Task: estimate the transition-state theory on r2SCAN+rVV10 result for the reaction Hf(OiPr)4 → C12H27HfO4* + H* (by C-H scission; Hf(OiPr)4 = tetraisopropoxohafnium) at a full inhibitor layer of (dimethylamino)trimethylsilane (bound by SiMe3(NMe2) → SiC5H14N* + ½ H2; 1.9 per nm²), less one molecule per cell, on Ru (0001), bare (A = 1.57 nm², P = 10 Pa) (remark: not checked against measurements; with estimated vibrations).
Answer: k_B T² d ln k/dT for the reaction from the adsorbed state at 250 °C 0.88 eV, log10(A / s⁻¹) for the reaction from the adsorbed state at 250 °C 13.1, log10[k(250 °C)/s⁻¹] for the adsorbed precursor state reacting 4.6, log10(k_rev/s⁻¹) at 250 °C 5.3 and log10 of the reaction probability per surface collision at 250 °C 0.0

Q: What does r2SCAN+rVV10 give for the reaction O-H* + BCl3 → O-BCl2* + HCl (first ligand exchange) on amorphous InGaZnO4 with 6.9 OH per nm² (1.16 nm² cell) (remark: not checked against measurements; one patch of a glass that a learned potential made)?
A: The ΔE from infinitely separated reactants to infinitely separated products for the best of the sites tested is -1.28 eV.

Task: estimate the RPBE//rev-vdW-DF2 result for *AlH3I + *TiI3 → *TiHI3 + *AlH2I on Al-terminated Al3Ti(110) (remark: this method puts whole depositions too far uphill).
Answer: reaction energy with each species adsorbed separately -0.42 eV

Task: estimate the RPBE ΔSCF on r2SCAN+rVV10 geometries result for a surface Ir atom (bonded to 9 Ir, and to Cl of the adsorbate; level with the adsorbate-free surface's top heavy atom; one of 6 alike) beside the adsorbed product of the step SiH2Cl* → SiH2* + Cl* (earlier: SiH2Cl2 dissociates at its bond to Cl) on bare (111)-oriented iridium surface (areal coverage of 0.98 per square nanometer) (remark: its lab check passed, but had no case like this; one H had left the Si atom beforehand, which the equation doesn't show; the product may have lower forms).
Answer: Fermi-referenced Ir 4f7/2 XPS binding energy calibrated to a single measured peak 60.45 eV and ΔBE(Ir 4f7/2) vs. the substrate peak -0.36 eV

Task: estimate the optB88-vdW//rev-vdW-DF2 result for the SiCl3* ⟶ SiCl2* + Cl* dissociation on the mixed Ru/Si-terminated (110) facet of RuSi (CsCl type) (remark: not checked against measurements).
Answer: reaction energy with each species adsorbed separately 0.44 eV

Q: What does r2SCAN+rVV10 give for the (10-10) 180° domain wall in wurtzite Ga0.833In0.167N (IDB* (zigzag) domain wall, one random supercell of 216 sites, no configurational averaging)?
A: The mean Ga bond length inside a domain is 1.954 angstrom, the mean In bond length inside a domain is 2.120 angstrom, the d_mean(Ga) at the domain wall is 1.948 angstrom and the d_mean(In) at the domain wall is 2.119 angstrom.

Q: What does RPBE//rev-vdW-DF2 give for CH3N(CH2)CHC(CH2)O adsorbed on Ni-terminated δ-Ni2Si(100) (axes b < a < c) (remark: the same calculation in rev-vdW-DF2 missed its lab check)?
A: The energy of formation from CH4(g), H2O(g), NH3(g) and H2(g) is 7.37 eV.

Q: What does ωB97M-V//PBE0-D3(BJ) give for the gas-phase reaction Ga(NMe2)3 + H2O → Ga(NMe2)2(OH) + HNMe2 (remark: not checked against measurements)?
A: The enthalpy of reaction at 298 K is -22.5 kJ mol⁻¹, the free energy change ΔG for the reaction at 298 K, 1 bar is -35 kJ mol⁻¹, the free energy change ΔG for the reaction at 500 K, 1 bar is -44 kJ mol⁻¹ and the free energy change ΔG for the reaction at 700 K, 1 bar is -53 kJ mol⁻¹.

Q: What does r²SCAN give for the chlorine interstitial (Cl_i) in tetragonal Al3Zr (zirconium trialuminide) (I4/mmm, no. 139) (D0₂₃ structure) (remark: not checked against measurements; a host atom left its site as it relaxed)?
A: The formation energy above that of the most favorable Cl site, at the Al-rich extreme where the formation energy of a native defect falls to zero is 3.15 eV, the formation energy above that of the most favorable Cl site, at the Zr-rich extreme where the formation energy of a native defect falls to zero is 1.95 eV and the relative formation energy of Cl (most stable site = 0) at chemical potentials midway between the two limits is 1.75 eV.

Task: estimate the r2SCAN+rVV10 result for the reaction BCl3(g) + H* → BCl2* + HCl(g) (exchange with a surface group; the two bonds swap partners) at a surface Si atom at a step's edge on stepped H-covered Si(001)-(2×1) with SB steps of the nonrebonded type (4.73 nm² supercell).
Answer: R(B-Si) in the transition-state geometry, new bond 2.21 angstrom, R(Cl-H) in the transition-state geometry, new bond 1.58 angstrom, transition-state interatomic distance of the Si–H bond broken in the reaction 1.92 angstrom, transition-state interatomic distance of the B–Cl bond broken in the reaction 2.38 angstrom and lower bound on the imaginary frequency of the transition state 701 cm-1

Task: estimate the transition-state theory on ωB97M-V//r2SCAN+rVV10 result for tricarbonyl(trimethylenemethane)ruthenium adsorbed on a full inhibitor layer of acetic acid (bound by AcOH + OH* → C2H3O2* + H2O; 6.7 per nm²) on a-HfO2 (6.7 OH/nm²) (surface cell area 1.19 nm²) (remark: not checked against measurements; one patch of a glass that a learned potential made; with estimated vibrations).
Answer: Arrhenius activation energy E_a,des for desorption of the intact molecule, T = 250 °C 0.58 eV, log10 of the molecular desorption rate constant in s⁻¹ at 150 °C 10.6, log10 of the molecular desorption rate constant in s⁻¹ at 250 °C 12.0 and log10 of the molecular desorption rate constant in s⁻¹ at 350 °C 12.8

Task: estimate the r2SCAN on r2SCAN+rVV10 geometries result for a Si atom (in C4H12NSi; bonded to 2 H and N, and to N of the surface) of the adsorbed product of the step N-H* + SiH2(NHtBu)2 → N-SiH2(NHtBu)* + tBuNH2 on β-Si3N4(0001) with 6.0 NH2 and 6.0 NH per nm² (coverage 0.67 per nm²) (remark: the product may have lower forms).
Answer: ground-state Bader charge of Si 2.87 e, q_Bader(Si) with the core hole (hole charge included) 2.46 e and Bader electrons gained by the adsorbate upon core-hole creation (overestimates the charge transfer) 0.33

Q: What does r²SCAN give for an O vacancy occupied by a single H atom in amorphous In-Ga-Zn-O (In:Ga:Zn = 4:2:3) (q = +1, d(H–Ga) = 1.64 Å, 1.98 Å, d_min(H···O) = 2.37 Å) (remark: a learned potential made the glass; this method's wavenumbers just missed their lab check)?
A: The maximum harmonic vibrational wavenumber of H is 1663 cm-1 and the Bader atomic charge of H is -0.48 e.

Q: What does RPBE + transition-state theory with r2SCAN vibrations give for cubic Al2Sc (Fd-3m, no. 227) (Sc excess of 0.2 at.%) (remark: the same calculation in r2SCAN missed its lab check on diffusion in compounds; a lower path may exist)?
A: The Arrhenius activation energy of the Sc net-transport diffusion coefficient (not the tracer one) at 300 °C is 1.45 eV, the base-10 logarithm of the net-transport diffusion coefficient of scandium, as distinct from its tracer value, in cm²/s at 100 °C is -24.1, the base-10 logarithm of the net-transport diffusion coefficient of scandium, as distinct from its tracer value, in cm²/s at 300 °C is -17.3 and the base-10 logarithm of the net-transport diffusion coefficient of scandium, as distinct from its tracer value, in cm²/s at 400 °C is -15.4.

Task: estimate the r2SCAN+rVV10 result for O adatom on clean Cu(100) (surface concentration 0.99E14 cm-2) (remark: this method missed its lab check).
Answer: adsorption energy, defined as E(adsorbate/surface) − E(surface) − E(free adsorbate) -5.21 eV and E(adsorbate/surface) − E(surface) − ½E(O2) -2.38 eV

Q: What does r2SCAN+rVV10 give for a top Mg atom (originally bonded to 5 Cl) carrying 2 Br (the surface has 2 Cl fewer) on MgCl2(10-14) facet (1.56 nm² supercell)?
A: The atomic charge of Mg from Bader analysis is 1.72 e, the total Bader charge of the ligands is -1.67 e, the outward displacement of the Mg atom is 0.05 angstrom, the minimum Mg-surface bond length is 2.45 angstrom and the number of bonds anchoring the magnesium atom to the surface that remain is 3.